According to r²SCAN molecular dynamics, the recoil ejection of Cl from the surface of aminated monoclinic HfO2(001), with 3.8 bridging NH2 and 3.8 bridging OH per nm², then modified (added HCl: 1.9 per nm²) (kick along the outward normal to the Cl atom, which has 2 Cl-Hf bonds to the surface and lies 0.96 Å below the highest atom, 1.06 nm² cell at 0 K) (remark: not checked against measurements; it probably comes clear as an ion, and the cost of making it neutral is counted; from the kinematics of one elastic head-on hit from behind, so not a sputtering threshold) has a minimum He ion energy needed to transfer the threshold recoil energy of 19.1 eV, a minimum Ne ion energy needed to transfer the threshold recoil energy of 7.53 eV, a minimum Ar ion energy needed to transfer the threshold recoil energy of 6.99 eV, a minimum Kr ion energy needed to transfer the threshold recoil energy of 8.34 eV, a minimum Xe ion energy needed to transfer the threshold recoil energy of 10.4 eV and an incident e⁻ energy at the onset of ejection by direct momentum transfer of 102 keV.